Simulation summary

At the TASK level, an N dangling bond (backed by two Si and one Ga) with added F near the interface of Si3N4 on the polar faces of GaN (1.3 Å into the amorphous Si3N4 from interface 1, the Ga face, (0001), of GaN against Si3N4) (remark: one site in one model; shallow levels aren't counted; a lower structure may be missing; the passivant doesn't stay bonded at the defect; the defect moves or rebonds away from this site) shows an equilibrium trap charge state with the Fermi level at E_v of GaN of -1 e and a most stable defect charge when the Fermi energy is at the bottom of the GaN conduction band of -2 e.